{"formula": "hydroxylated α-Al2O3(0001) with 15.3 bridging OH per nm²", "case": "reaction O-TaCl4* + H2O → O-TaCl3(OH)* + HCl (co-reactant's ligand exchange; following O-H* + TaCl5 → O-TaCl4* + HCl; the grafted Ta is bonded to one O and two OH of the surface), 1.37 nm² cell", "xc": "transition-state theory on rev-vdW-DF2//r²SCAN+rVV10", "remark": "r2SCAN+rVV10 missed its lab check on barriers; a higher saddle may lie on the way; a lower path may exist", "log10 of the reaction rate per free site (s⁻¹) from the gas phase at 1 Torr and 100 °C": -1.8, "log10 of the reaction rate per free site (s⁻¹) from the gas phase at 1 Torr and 200 °C": -1.0, "log10 of the reaction rate per free site (s⁻¹) from the gas phase at 1 Torr and 300 °C": -0.5, "log10 of the reaction rate per free site (s⁻¹) from the gas phase at 1 Torr and 400 °C": -0.2, "log_10 k(100 °C) for barrier crossing by the adsorbed reactant (k in s⁻¹)": -0.3, "log_10 k(200 °C) for barrier crossing by the adsorbed reactant (k in s⁻¹)": 2.3}
{"formula": "otherwise H-covered Ge(001)-2×1", "case": "reaction SiH3Cl(g) → SiH3* + Cl* (dissociative adsorption; SiH3 goes to the Ge atom and Cl to the Sn atom) at neighbouring atoms of two dimers in one row (bare Ge and bare Sn), 2.56 nm² cell", "xc": "transition-state theory on rev-vdW-DF2//r²SCAN+rVV10", "remark": "r2SCAN+rVV10 missed its lab check on barriers", "log10 of the reaction rate per free site in s⁻¹ from the gas at 1 Torr and 300 °C": -0.4, "log10 of the reaction rate per free site in s⁻¹ from the gas at 1 Torr and 400 °C": -0.1, "log10 of the reaction rate per free site in s⁻¹ from the gas at 1 Torr and 500 °C": 0.2, "base-10 logarithm of the rate constant (s⁻¹) at 300 °C, with the adsorbed state as the initial state": 6.9, "base-10 logarithm of the rate constant (s⁻¹) at 400 °C, with the adsorbed state as the initial state": 7.6, "base-10 logarithm of the rate constant (s⁻¹) at 500 °C, with the adsorbed state as the initial state": 8.2}
{"formula": "amorphous Si3N4 terminated with 4.3 F atoms and 4.3 NH groups per nm²", "case": "etch step (*N)2(*NH)SiF + COF2(g) → (*N)2SiF2 + *NH(COF) (COF2 breaking the Si-N back bond (to *NH)), at the Si that starts bonded to F at 1.59, N at 1.69, N at 1.80 and N at 1.84 Å, whose 1.69 Å bond breaks, 1.16 nm² cell", "xc": "transition-state theory on rev-vdW-DF2//r²SCAN+rVV10", "remark": "r2SCAN+rVV10 missed its lab check on barriers; its edge-sharing tetrahedra may be unusually reactive; one patch of a glass that a learned potential made; one site of one small amorphous model; the path runs on past a lower adduct; the surface is metastable, as it has a lower form", "log10 of the reaction rate per free site in s⁻¹ from the gas phase at 1 Torr and 25 °C": -23.5, "log10 of the reaction rate per free site in s⁻¹ from the gas phase at 1 Torr and 250 °C": -13.3, "log10 of the reaction rate per free site in s⁻¹ from the gas phase at 1 Torr and 600 °C": -7.7, "log10 of the forward rate constant (s⁻¹) at 25 °C, starting from the adsorbed reactant": -17.9, "log10 of the forward rate constant (s⁻¹) at 250 °C, starting from the adsorbed reactant": -5.7, "log10 of the forward rate constant (s⁻¹) at 600 °C, starting from the adsorbed reactant": 0.8}
{"formula": "H/Ge(111) at a coverage of one H on every top-layer Ge atom", "case": "etch step (*Ge)SiH(OH)2 + HCl(g) → *GeH + SiHCl(OH)2(g) (HCl breaking the last Si-Ge back bond), 1.25 nm² cell", "xc": "transition-state theory on r²SCAN+rVV10", "remark": "this method missed its lab check on barriers", "log10 of the reaction rate per free site in s⁻¹ from the gas phase at 1 Torr and 25 °C": -11.5, "log10 of the reaction rate per free site in s⁻¹ from the gas phase at 1 Torr and 250 °C": -5.7, "log10 of the reaction rate per free site in s⁻¹ from the gas phase at 1 Torr and 600 °C": -2.5, "log10 of the forward rate constant (s⁻¹) at 25 °C, starting from the adsorbed reactant": -6.6, "log10 of the forward rate constant (s⁻¹) at 250 °C, starting from the adsorbed reactant": 1.3, "log10 of the forward rate constant (s⁻¹) at 600 °C, starting from the adsorbed reactant": 5.5}
{"formula": "otherwise H-passivated Si(001)-2×1 surface", "case": "reaction Si4H10(g) → Si2H5* + Si2H5* (dissociative adsorption) at the two atoms of one dimer (bare Si and bare Si), 2.36 nm² cell", "xc": "transition-state theory on r²SCAN+rVV10", "remark": "this method missed its lab check on barriers; a lower path may exist", "log10 of the reaction rate per free site in s⁻¹ from the gas at 1 Torr and 400 °C": 1.0, "log10 of the reaction rate per free site in s⁻¹ from the gas at 1 Torr and 600 °C": 0.8, "log10 of the reaction rate per free site in s⁻¹ from the gas at 1 Torr and 800 °C": 0.8, "log10 of the reaction rate per free site in s⁻¹ from the gas at 1 Torr and 1000 °C": 0.8, "base-10 logarithm of the rate constant (s⁻¹) at 400 °C, with the adsorbed state as the initial state": 9.1, "base-10 logarithm of the rate constant (s⁻¹) at 600 °C, with the adsorbed state as the initial state": 10.1}
{"formula": "clean InN(0001)-(2×2) with In adatoms", "case": "reaction GeH4(g) → GeH3* + H* (dissociative adsorption; GeH3 goes to the In rest atom and H to the In adatom) at an adatom and the nearest rest atom (bare In and bare In), 1.30 nm² cell", "xc": "transition-state theory on HSE06-D3(BJ)//r²SCAN+rVV10", "remark": "r2SCAN+rVV10 missed its lab check on barriers; the path was followed in a higher electronic state", "log10 of the reaction rate per free site in s⁻¹ from the gas at 1 Torr and 400 °C": 3.0, "log10 of the reaction rate per free site in s⁻¹ from the gas at 1 Torr and 550 °C": 3.2, "log10 of the reaction rate per free site in s⁻¹ from the gas at 1 Torr and 700 °C": 3.4}
{"formula": "hydroxylated α-cristobalite SiO2(101) (4.9 OH/nm², single silanols)", "case": "etch step (*CH2)2(*O)SiF + H2O(g) → (*CH2)2SiF(OH) + *OH (H2O breaking the Si-O back bond; CH2 in place of two of the site's O neighbours), 1.63 nm² cell", "xc": "transition-state theory on HSE06-D3(BJ)//r²SCAN+rVV10", "remark": "r2SCAN+rVV10 missed its lab check on barriers", "log10 of the reaction rate per free site in s⁻¹ from the gas phase at 1 Torr and 25 °C": -19.4, "log10 of the reaction rate per free site in s⁻¹ from the gas phase at 1 Torr and 250 °C": -10.4, "log10 of the reaction rate per free site in s⁻¹ from the gas phase at 1 Torr and 600 °C": -5.5, "log10 of the forward rate constant (s⁻¹) at 25 °C, starting from the adsorbed reactant": -19.0, "log10 of the forward rate constant (s⁻¹) at 250 °C, starting from the adsorbed reactant": -5.9, "log10 of the forward rate constant (s⁻¹) at 600 °C, starting from the adsorbed reactant": 1.0}
{"formula": "4H-SiC(000-1) with a monolayer of H (one on each outermost C atom)", "case": "etch step (*Si)3CH + H(g) → (*Si)2CH2 + *Si• (H• breaking the C-Si back bond, from the C side), 0.98 nm² cell", "xc": "transition-state theory on r²SCAN+rVV10", "remark": "this method missed its lab check on barriers; a lower path may exist; on the hexagonally stacked one of this polytype's two terraces; semilocal DFT tends to lower or remove radicals' barriers", "log10 of the reaction rate per free site in s⁻¹ from the gas phase at 1 Torr and 25 °C": -12.8, "log10 of the reaction rate per free site in s⁻¹ from the gas phase at 1 Torr and 250 °C": -5.1, "log10 of the reaction rate per free site in s⁻¹ from the gas phase at 1 Torr and 600 °C": -1.0}
{"formula": "m-HfO2(-111) fluorinated to 18.3 F per nm²", "case": "ligand transfer F* + SiF2Cl2 → Cl* + SiF3Cl, which hands Cl to a top Hf atom (originally bonded to 5 F and 3 O), 1.31 nm² cell", "xc": "transition-state theory on r²SCAN+rVV10", "remark": "this method missed its lab check on barriers; the barrier may be largely the molecule's release from another site; the products lie above the transition state; the starting site has a lower form; the surface is metastable, as it has a lower form", "log10 of the reaction rate per free site (s⁻¹) from the gas at 1 Torr and 150 °C": -7.2, "log10 of the reaction rate per free site (s⁻¹) from the gas at 1 Torr and 250 °C": -5.8, "log10 of the reaction rate per free site (s⁻¹) from the gas at 1 Torr and 350 °C": -4.9, "base-10 logarithm of the forward rate constant in s⁻¹ at 150 °C, with the adsorbed state as the initial state": -1.2, "base-10 logarithm of the forward rate constant in s⁻¹ at 250 °C, with the adsorbed state as the initial state": 1.2, "base-10 logarithm of the forward rate constant in s⁻¹ at 350 °C, with the adsorbed state as the initial state": 2.9}
{"formula": "(100) facet of HfF4", "case": "ligand transfer F* + HI → I* + HF, which hands I to a top Hf atom (originally bonded to 6 F), 1.52 nm² cell", "xc": "transition-state theory on r²SCAN+rVV10", "remark": "this method missed its lab check on barriers; a lower path may exist; the products lie above the transition state", "log10 of the reaction rate per free site (s⁻¹) from the gas at 1 Torr and 150 °C": 1.5, "log10 of the reaction rate per free site (s⁻¹) from the gas at 1 Torr and 250 °C": 1.6, "log10 of the reaction rate per free site (s⁻¹) from the gas at 1 Torr and 350 °C": 1.6, "base-10 logarithm of the forward rate constant in s⁻¹ at 150 °C, with the adsorbed state as the initial state": 4.6, "base-10 logarithm of the forward rate constant in s⁻¹ at 250 °C, with the adsorbed state as the initial state": 6.0, "base-10 logarithm of the forward rate constant in s⁻¹ at 350 °C, with the adsorbed state as the initial state": 7.0}
{"formula": "β-ZrF4(100) + 1 ZrF4 unit", "case": "ligand transfer F* + SiCl4 → Cl* + SiFCl3, which hands Cl to the added Zr atom (originally bonded to 6 F; already with 1 Cl in place of as many F), 1.54 nm² cell", "xc": "transition-state theory on ωB97M-V//r²SCAN+rVV10", "remark": "r2SCAN+rVV10 missed its lab check on barriers", "log10 of the reaction rate per free site (s⁻¹) from the gas at 1 Torr and 150 °C": -2.8, "log10 of the reaction rate per free site (s⁻¹) from the gas at 1 Torr and 250 °C": -2.3, "log10 of the reaction rate per free site (s⁻¹) from the gas at 1 Torr and 350 °C": -1.9, "base-10 logarithm of the forward rate constant in s⁻¹ at 150 °C, with the adsorbed state as the initial state": 1.8, "base-10 logarithm of the forward rate constant in s⁻¹ at 250 °C, with the adsorbed state as the initial state": 3.6, "base-10 logarithm of the forward rate constant in s⁻¹ at 350 °C, with the adsorbed state as the initial state": 4.8}
{"formula": "clean In0.5Ga0.5As(110) surface", "case": "etch step NF3(g) → F (on 1 In) + NF2 (on 1 As) (NF3 breaking its N-F bond), 1.46 nm² cell", "xc": "transition-state theory on r²SCAN+rVV10", "remark": "not checked against measurements; the alloy is an ordered stand-in", "log10 of the reaction rate per free site in s⁻¹ from the gas phase at 1 Torr and 25 °C": 4.6, "log10 of the reaction rate per free site in s⁻¹ from the gas phase at 1 Torr and 250 °C": 3.8, "log10 of the reaction rate per free site in s⁻¹ from the gas phase at 1 Torr and 600 °C": 3.5, "log10 of the forward rate constant (s⁻¹) at 25 °C, starting from the adsorbed reactant": 11.4, "log10 of the forward rate constant (s⁻¹) at 250 °C, starting from the adsorbed reactant": 11.8, "log10 of the forward rate constant (s⁻¹) at 600 °C, starting from the adsorbed reactant": 12.0}
{"formula": "hydroxylated bixbyite In2O3(111) (3.4 bridging OH nm⁻²)", "case": "reaction O-ZnMe* + H2O → O-Zn(OH)* + CH4 (co-reactant's ligand exchange; following O-H* + ZnMe2 → O-ZnMe* + CH4; the grafted Zn is bonded to one O and one OH of the surface), 1.78 nm² cell", "xc": "transition-state theory on ωB97M-V//r²SCAN+rVV10", "remark": "r2SCAN+rVV10 missed its lab check on barriers", "log10 of the reaction rate per free site in s⁻¹ from the gas at 1 Torr and 200 °C": -2.7, "log10 of the reaction rate per free site in s⁻¹ from the gas at 1 Torr and 300 °C": -2.0, "log10 of the reaction rate per free site in s⁻¹ from the gas at 1 Torr and 400 °C": -1.4, "base-10 logarithm of the rate constant (s⁻¹) at 100 °C, with the adsorbed state as the initial state": -5.7, "base-10 logarithm of the rate constant (s⁻¹) at 200 °C, with the adsorbed state as the initial state": -1.8, "base-10 logarithm of the rate constant (s⁻¹) at 300 °C, with the adsorbed state as the initial state": 0.7}
{"formula": "chlorine-passivated Si0.5Ge0.5(100)-2×1 surface with a single Cl bonded to every dimer atom", "case": "etch step (*Ge)(*Si)SiCl2 + HCl(g) → (*Ge)SiCl3 + *SiH (HCl breaking the Si-Si back bond; once the site has reacted with 1 HCl), 1.22 nm² cell", "xc": "transition-state theory on HSE06-D3(BJ)//r²SCAN+rVV10", "remark": "r2SCAN+rVV10 missed its lab check on barriers; includes the strain of a crowded layer; one random arrangement of the alloy; other bonds change too", "log10 of the reaction rate per free site in s⁻¹ from the gas phase at 1 Torr and 25 °C": -24.6, "log10 of the reaction rate per free site in s⁻¹ from the gas phase at 1 Torr and 250 °C": -13.0, "log10 of the reaction rate per free site in s⁻¹ from the gas phase at 1 Torr and 600 °C": -6.6, "log10 of the forward rate constant (s⁻¹) at 25 °C, starting from the adsorbed reactant": -18.8, "log10 of the forward rate constant (s⁻¹) at 250 °C, starting from the adsorbed reactant": -6.2}
{"formula": "(2×1)-reconstructed diamond(100) surface, each dimer carbon bonded to a single H", "case": "etch step (*C)2(*CH)CH + CF3(g) → (*C)2(*CH)C• + CHF3(g) (CF3• taking H), 1.01 nm² cell", "xc": "transition-state theory on rev-vdW-DF2//r²SCAN+rVV10", "remark": "r2SCAN+rVV10 missed its lab check on barriers; semilocal DFT tends to lower or remove radicals' barriers", "log10 of the reaction rate per free site in s⁻¹ from the gas phase at 1 Torr and 25 °C": 3.9, "log10 of the reaction rate per free site in s⁻¹ from the gas phase at 1 Torr and 250 °C": 3.4, "log10 of the reaction rate per free site in s⁻¹ from the gas phase at 1 Torr and 600 °C": 3.3}
{"formula": "clean GaAs (110) facet", "case": "reaction Si2H6(g) → SiH3* + SiH3* (dissociative adsorption; SiH3 goes to the Ga atom and SiH3 to the As atom) at two bonded surface atoms (bare Ga and bare As), 1.35 nm² cell", "xc": "transition-state theory on RPBE//r²SCAN+rVV10", "remark": "r2SCAN+rVV10 missed its lab check on barriers", "log10 of the reaction rate per free site in s⁻¹ from the gas at 1 Torr and 400 °C": -10.3, "log10 of the reaction rate per free site in s⁻¹ from the gas at 1 Torr and 550 °C": -8.1, "log10 of the reaction rate per free site in s⁻¹ from the gas at 1 Torr and 700 °C": -6.5}
{"formula": "bare GaN(10-10)", "case": "etch step CCl4(g) → CCl3 (on 2 Ga) + Cl (on 1 Ga), where the CCl3 is held only through its Cl, with no bond from its C to the surface (CCl4 breaking its C-Cl bond), 0.99 nm² cell", "xc": "transition-state theory on RPBE//r²SCAN+rVV10", "remark": "not checked against measurements; a structure isn't fully relaxed; the path was followed in a higher electronic state", "log10 of the reaction rate per free site in s⁻¹ from the gas phase at 1 Torr and 250 °C": -4.3, "log10 of the reaction rate per free site in s⁻¹ from the gas phase at 1 Torr and 600 °C": -1.6}
{"formula": "bare Pd(111)", "case": "reaction WF6 → WF5* + F* (dissociative adsorption), 1.05 nm² cell", "xc": "transition-state theory on RPBE//r²SCAN+rVV10", "remark": "r2SCAN+rVV10 missed its lab check on barriers; its electronic state is in doubt", "log10 of the reaction rate per free site in s⁻¹ from the gas at 1 Torr and 100 °C": -32.1, "log10 of the reaction rate per free site in s⁻¹ from the gas at 1 Torr and 200 °C": -25.0, "log10 of the reaction rate per free site in s⁻¹ from the gas at 1 Torr and 300 °C": -20.4, "log10 of the reaction rate per free site in s⁻¹ from the gas at 1 Torr and 400 °C": -17.1}
{"formula": "(0001) facet of LaF3", "case": "ligand transfer F* + SiBr(CH3)3 → Br* + SiF(CH3)3, which hands Br to a top La atom (originally bonded to 9 F), 1.33 nm² cell", "xc": "transition-state theory on HSE06-D3(BJ)//r²SCAN+rVV10", "remark": "r2SCAN+rVV10 missed its lab check on barriers", "log10 of the reaction rate per free site (s⁻¹) from the gas at 1 Torr and 150 °C": -1.2, "log10 of the reaction rate per free site (s⁻¹) from the gas at 1 Torr and 250 °C": -1.0, "log10 of the reaction rate per free site (s⁻¹) from the gas at 1 Torr and 350 °C": -0.9, "base-10 logarithm of the forward rate constant in s⁻¹ at 150 °C, with the adsorbed state as the initial state": 2.5, "base-10 logarithm of the forward rate constant in s⁻¹ at 250 °C, with the adsorbed state as the initial state": 4.2, "base-10 logarithm of the forward rate constant in s⁻¹ at 350 °C, with the adsorbed state as the initial state": 5.3}
{"formula": "H-passivated AlN(0001), except at the reaction site", "case": "reaction GeH4(g) + NH2* → NH(GeH3)* + H2(g) (exchange with a surface group; the two bonds swap partners) at a surface Al atom, H on three top atoms in four, a neighbouring Al bears H, 1.00 nm² cell", "xc": "transition-state theory on ωB97M-V//r²SCAN+rVV10", "remark": "not checked against measurements; a higher saddle may lie on the way; a lower path may exist; the surface rearranged as it relaxed", "log10 of the reaction rate per free site in s⁻¹ from the gas at 1 Torr and 1100 °C": -6.5, "log10 of the reaction rate per free site in s⁻¹ from the gas at 1 Torr and 1350 °C": -4.8, "log10 of the reaction rate per free site in s⁻¹ from the gas at 1 Torr and 1600 °C": -3.6, "base-10 logarithm of the rate constant (s⁻¹) at 1100 °C, with the adsorbed state as the initial state": -0.7, "base-10 logarithm of the rate constant (s⁻¹) at 1350 °C, with the adsorbed state as the initial state": 1.3, "base-10 logarithm of the rate constant (s⁻¹) at 1600 °C, with the adsorbed state as the initial state": 2.8}
{"formula": "clean InSb (110) facet", "case": "reaction Ga(CH3)3(g) → Ga(CH3)2* + CH3* (dissociative adsorption; Ga(CH3)2 goes to the Sb atom and CH3 to the In atom) at two bonded surface atoms (bare In and bare Sb), 1.80 nm² cell", "xc": "transition-state theory on HSE06-D3(BJ)//r²SCAN+rVV10", "remark": "r2SCAN+rVV10 missed its lab check on barriers", "log10 of the reaction rate per free site in s⁻¹ from the gas at 1 Torr and 300 °C": 3.7, "log10 of the reaction rate per free site in s⁻¹ from the gas at 1 Torr and 400 °C": 3.1, "log10 of the reaction rate per free site in s⁻¹ from the gas at 1 Torr and 500 °C": 2.7, "base-10 logarithm of the rate constant (s⁻¹) at 300 °C, with the adsorbed state as the initial state": 9.7, "base-10 logarithm of the rate constant (s⁻¹) at 400 °C, with the adsorbed state as the initial state": 10.1, "base-10 logarithm of the rate constant (s⁻¹) at 500 °C, with the adsorbed state as the initial state": 10.3}
{"formula": "bare monoclinic ZrO2(001)", "case": "etch step CHF3(g) → CF2 (near the surface, with no covalent bond to it) + F (on 2 Zr) + H (on 1 O) (CHF3 breaking its C-F bond), 1.07 nm² cell", "xc": "transition-state theory on ωB97M-V//r²SCAN+rVV10", "remark": "not checked against measurements; other bonds change too; the surface is metastable, as it has a lower form", "log10 of the reaction rate per free site (s⁻¹) from the gas at 1 Torr and 25 °C": 0.2, "log10 of the reaction rate per free site (s⁻¹) from the gas at 1 Torr and 250 °C": 0.8, "log10 of the reaction rate per free site (s⁻¹) from the gas at 1 Torr and 600 °C": 1.4, "base-10 logarithm of the forward rate constant in s⁻¹ at 25 °C, with the adsorbed state as the initial state": 1.2, "base-10 logarithm of the forward rate constant in s⁻¹ at 250 °C, with the adsorbed state as the initial state": 6.0, "base-10 logarithm of the forward rate constant in s⁻¹ at 600 °C, with the adsorbed state as the initial state": 8.7}